DFT results

With DFT (PBEsol), we obtain for TiMoCu₄Ag₂ (P4̄m2) an average DOS within approximately ±0.2 eV of the Fermi level of 1.255 states/eV per atom, a DOS spin polarization near E_F of 2.84 % and a maximum atom-resolved spin moment of 1.211 μ_B.

Calculations on TiMo₂Ni (R3̄m) with DFT (PBEsol) yield a lowest ω_opt(Γ) (< 0 if imaginary) of -84.93 1/cm.

Calculations on B1 YSb with DFT (PBEsol) yield an average DOS within approximately ±0.2 eV of the Fermi level of 0.149 states/eV per atom, a G_VRH of 37.70 GPa, an E_VRH of 94.88 GPa, a single-crystal elastic constant C11 of 162.6 GPa, a single-crystal elastic constant C12 of 16.90 GPa and a single-crystal elastic constant C44 of 23.46 GPa.

Calculations on CBr₄ phase II (pressure: 4 GPa) with vdW-DF2 yield an orientationally averaged effective hole mass (harmonic average) of 3.523 m₀.

With HSE06 hybrid DFT, we obtain for Rb₂TaNbO₆ (Imm2) a V/N of 13.5 Å³/atom.

Calculations on TiMoPbC (P6₃mc) with DFT-LDA (remark: doubtful: it includes the strain energy of another functional's geometry) yield a formation energy from the elements of -0.34 eV atom⁻¹.

Calculations on CsYMnCl₆ (P3̄1m) with HSE06 hybrid DFT yield a formation energy from the elements of -2.08 eV atom⁻¹.

Calculations on NbMoSe4 (R3m) (at 8 GPa) with rev-vdW-DF2 yield a calculated VBM–CBM gap of 0.00 eV.

With HSE06 hybrid DFT, we obtain for RbCrSe₂ (R3̄m) (AFM ↑↓↑↓) a calculated VBM–CBM gap of 1.88 eV.

With r2SCAN meta-GGA, we obtain for ZnHg4Se2Te3 (C2/m) (on the lattice of CdHg4Se2Te3) an average DOS within approximately ±0.2 eV of the Fermi level of 0.449 states/eV per atom.

With PBEsol+SOC, we obtain for PuGa₂ (P6/mmm) a net magnetization of 1.64 μB/atom.

Calculations on LiLu₂FeO₆ (R3̄) (collinear up-up-down state) with HSE06 hybrid DFT yield a calculated VBM–CBM gap of 2.53 eV.

With r2SCAN meta-GGA, we obtain for C₆H₁₁NO₂ (Pna2₁) a calculated VBM–CBM gap of 5.31 eV.

Calculations on Y₆CoBiSb (P6̄) (+3% (101̄0) biaxial strain, out-of-plane dimension fixed) with r2SCAN meta-GGA (remark: doubtful: the average over energy may be far from the value at the Fermi level itself, and can even change the other way) yield an average DOS within approximately ±0.2 eV of the Fermi level of 1.234 states/eV per atom.

With DFT (PBEsol), we obtain for Cd2Hg2S3Se (Pm) a formation energy from the elements of -0.42 eV atom⁻¹.

With HSE06 hybrid DFT, we obtain for YPt₃B₂ (P6/mmm) (keeping the YRu₃B₂ lattice) a calculated VBM–CBM gap of 0.00 eV.

With HSE06 hybrid DFT, we obtain for PbCd₄Se₅ (Imm2) (-4.5% axial strain along [001] at fixed cross-section) a mean nearest-neighbour distance of 2.651 Å, a shortest Se nearest-neighbour distance of 2.620 Å and a longest Se–X distance (X = first-shell neighbor) of 2.941 Å.

With DFT (PBEsol), we obtain for Ni₂Ag₂Sn₃ (Amm2) a V/N of 18.6 Å³/atom.

With DFT-LDA, we obtain for ScTaO4 (P21) (+3% shear strain between [100] and [010]) an average electron effective mass of 2.03 m₀.

With DFT (PBEsol), we obtain for Mg4Hg4TeSSe6 (Cm) a ρ_calc of 5.724 g/cc, a mean nearest-neighbour distance of 2.592 Å, a unit-cell parameter a of 27.92 Å, a b-axis lattice constant of 4.301 Å, a unit cell dimension c of 7.436 Å and a conventional unit-cell parameter β of 94.99 °.

Calculations on Al2SSe2 (I41md) (at 4 GPa) with DFT (PBEsol) yield a calculated VBM–CBM gap of 2.02 eV.

Calculations on Al₆Si₅ (R3̄c) (uniaxially strained by +2% along [0001]) with TPSS yield an orientationally averaged effective hole mass (harmonic average) of 0.358 m₀, a strain energy of 3.534 meV atom⁻¹ and a tension-positive uniaxial stress of 2.963 GPa.

With DFT (PBEsol), we obtain for Ru2Al3 (I4/mmm) (-1.5% uniaxial strain along [100]) a calculated VBM–CBM gap of 0.00 eV.

Calculations on Pd₈Cu (I4/mmm) with MACE-MPA-0 (machine-learned potential) (remark: without LO-TO splitting) yield a highest-frequency Γ mode without LO–TO splitting of 184 1/cm.